We ran r2SCAN on SrH₂GeO₄ [I-42d] and found that its CBM effective mass is 0.43 m_0.

We ran PBE on Ba₂ZrPbO₆ [P4/mmm] and found that its E_f is -2.49 eV/atom.

We ran MACE-MPA-0 (machine-learned potential) on Sn₃S₂Se [P-3m1] (using the Pb₃S₂Se cell parameters) (remark: without LO-TO splitting) and found that its top zone-centre optical mode is 222 cm⁻¹.

When zinc gallium telluride [I-4] (using the CdGa₂Te₄ cell parameters) is calculated with LDA, the CBM effective mass is 0.09 m_0.

We ran r2SCAN+D3(BJ) on InGaNAs [Pm] and found that its near-Fermi-level density of states (DOS, window half-width ≈ 0.4 eV) is 0.095 states/eV per atom.

We ran PBEsol on CaZn₂P₂ [P-3m1] (-1.5% biaxial strain parallel to (11-20)) and found that its strain perpendicular to the (11-20) plane is 0.762 %.

We ran PBE on Cu₄InGa₃O₈ [P-3m1] (-1.5% biaxial strain parallel to (0001)) and found that its strain perpendicular to the (0001) plane is 0.692 %.

When Sn₇Si₅ [C2] is calculated with PBEsol, the G_VRH is 34.33 GPa, the Hill-averaged Young's modulus is 85.74 GPa, the isotropic Poisson ratio (VRH) is 0.249, the empirically predicted hardness H_V is 5.183 GPa and the longitudinal sound velocity v_l (polycrystalline) is 4.625 km s⁻¹.

We ran PBE+D3(BJ) on InGa3Se3S [P3m1] (at 4 GPa) and found that its length of lattice vector a is 3.702 angstrom, its lattice parameter c is 15.15 angstrom, its crystallographic density D_x is 5.476 g/cm3, its mean NN distance is 2.451 angstrom, its min. Ga–1NN distance is 2.361 angstrom and its maximum distance from Ga to its first-shell neighbors is 2.567 angstrom.

When NiNb₂S₅ [Cmcm] (-2.25% biaxial strain parallel to (010)) is calculated with PBE+D3(BJ), the volume is 18.2 Å³/atom.

We ran AM05 on Sc3C2Cl [P-3m1] and found that its CBM effective mass is 0.32 m_0.

We ran PBEsol on Ti₃W₃Al₂C₄ [P-3m1] and found that its volume is 12.1 Å³/atom.

We ran PET-OMat-S (machine-learned potential) on Au3AgSb [P2/m] (remark: without LO-TO splitting) and found that its top zone-centre optical mode is 144 cm⁻¹.

We ran LDA on a 2D form of WSSe and found that its CBM effective mass is 0.41 m_0.

We ran PBE+D3(BJ) on ordered Hf₀.₂Ti₀.₈Se₂ [P-3m1] and found that its volume is 21.2 Å³/atom.

We ran LDA on magnesium hafnate [I4/mcm] and found that its lowest zone-center optical phonon frequency (negative if imaginary) is -280.5 cm⁻¹.